Calculations on PbHf2N3 (R-3m) with r²SCAN+rVV10 yield a hyperbolic bandwidth of 0.73 eV, a chroma in the L*a*b* color space of 5, a L* colour parameter of 61, an a* value of 4, a b* of -1 and a lowest plasma energy ħω_p over all polarisations of 0.44 eV. With r²SCAN, we obtain for thallium tellurite (P-3m1) an effective mass of electrons of 1.62 m0.